DFT-r2SCAN predicts that the (110) surface of Li4NH in I41/a (5.1 Å film) has an E$_{vac}$ − E$_{VBM}$ of 3.36 eV.
DFT-r2SCAN predicts that the (010) surface of beta-PtI2 in P21/c (12.8 Å film) has an E$_{vac}$ − E$_{VBM}$ of 5.65 eV.
DFT-PBE predicts that the TaNbO$_{5}$(100) surface in Pmn2$_{1}$, #31 (thickness t = 7.7 Å) has an E$_{vac}$ − E$_{VBM}$ of 6.33 eV.
DFT-PBE predicts that the ordered Mg$_{0.5}$Zn$_{0.5}$O(100) surface in Pmn2$_{1}$, #31 (thickness t = 5.0 Å) has an E$_{vac}$ − E$_{VBM}$ of 5.67 eV.